monoclinic Ca2TaN3 (C2/c); HSE06; mean distance from the Ta site to its 5 nearest neighbours: 2.062 Å